## Sc4Bi2SeS in I-4m2, on the lattice of In4Bi2SeS
PBEsol results
density of states N(E) averaged over approximately EF ± 0.2 eV: 0.643 states/eV per atom

## GeSb3 in R-3m, on the lattice of SnSb3
SCAN+rVV10 results
density of states N(E) averaged over approximately EF ± 0.2 eV: 0.536 states/eV per atom